First-principles data

r²SCAN+rVV10 run on single NO molecule interacting with a perfect freestanding hexagonal SiO2 bilayer, at the transition state for permeation finished: mean in-plane outward displacement of the nearest O atoms from the guest (pore widening) = 0.05 Å, mean in-plane outward displacement of the nearest Si atoms from the guest (pore widening) = 0.02 Å